Simulation summary

Crystal  Symmetry  Case  Method  Remark  Highest phonon wavenumber at q = 0 (without LO–TO splitting) [cm^-1]
1:2 ordered perovskite barium calcium tantalate  -  +3% shear deformation between [1-100] and [11-20]  r²SCAN  without LO-TO splitting  829
Heusler-type trimanganese silicide  -  -3.6% [001] uniaxial strain  PET-OMat-S (machine-learned potential)  without LO-TO splitting  367
CdSnSSe  P-6m2, no. 187  -  HSE  without LO-TO splitting  233
Rb-Na-Zn-Bi compound RbNaZn2Bi2  P-3m1, no. 164  -  GGA-PBEsol  without LO-TO splitting  182